Calculated properties

Within HSE06 on r2SCAN geometries, an O atom (bonded to 3 In; 3.11 Å from the defect) at an O vacancy (charge 0; the missing O was bonded to 2 In and 2 Ga; nearest metals Ga at 1.7 Å, In at 1.8 Å, In at 2.4 Å, Ga at 2.5 Å and In at 3.3 Å) in amorphous InGaZnO4 of low density (5.53 g/cm³) (remark: such values missed their lab check; a learned potential made the glass) is found to have a C_Q(¹⁷O) of 4.82 MHz.